When tungsten phosphide (P6₃mc) is calculated with RPBE (remark: doubtful: it includes the strain energy of another functional's geometry), the ΔH_f is 0.2 eV atom⁻¹.

When rock-salt ScN (Fm-3m) is calculated with PW91, the ΔH_f is -2.0 eV atom⁻¹. Measurements on ScN (Fm-3m) find a formation enthalpy of -285 kJ/mol (298 K).

We ran MACE-MPA-0 (machine-learned potential) on Mg2BiBr (R-3m) and found that its ΔH_f is -0.6 eV atom⁻¹.

When Al1 C2 Cd1 Lu1 (P4̄m2) is calculated with PET-OMAD-S (machine-learned potential), the ΔH_f is 0.5 eV atom⁻¹.